First-principles data

bare Al(111) surface, ordered monolayer of the alkyne C10H18 (R-C≡CH → RCC* + ½ H2, R = octyl), 4.15 × 10¹⁴ molecules/cm², 2 per cell by rev-vdW-DF2 (remark: not checked against measurements) → work function of the uncoated surface 4.23 eV
bare Pt(111) surface, ordered monolayer of the phosphonic acid C18H39O3P (R-PO(OH)2 → RPO3* + H2, R = octadecyl), 4.28 × 10¹⁴ molecules/cm², 2 per cell by optB88-vdW on rev-vdW-DF2 geometries (remark: not checked against measurements; noisy by about 0.05 eV) → work function of the uncoated surface 5.98 eV